{"formula": "CdAu₂GeO₄", "sg": "No. 164", "xc": "PBE+D3(BJ)", "density of states within about 0.2 eV of the Fermi energy [states/eV per atom]": 0.547}
{"formula": "hcp metallic rhodium", "case": "+1% uniaxial strain along [0001]", "xc": "GFN1-xTB (tight binding)", "energy difference ΔE with respect to the unstrained lattice [meV per atom]": 0.506, "axial stress under uniaxial loading (tensile positive) [GPa]": 1.362}